Simulation summary

According to ωB97X-D3(BJ), an intermediate of the gas-phase reaction CoCp(CO)2 + Si(OCH3)(OSiH3)3 → Co(CH3O)(CO)2 + Si(OSiH3)3(cyclo[CHCHCHCHCH]) (singlet, with both the old and the new bonds; second reactant: a molecular model of a methoxy group; surface modeled: silica) has a d(Co–C) for the bond broken by the reaction of 2.04 Å, a MBO(Co–C) for the bond broken during the reaction of 2.43, a d(Si–O) for the bond broken by the reaction of 1.90 Å, a MBO(Si–O) for the bond broken during the reaction of 0.56, a cobalt–oxygen distance for the bond that the reaction forms of 2.00 Å and a MBO of the Co–O bond that forms in the reaction of 0.36.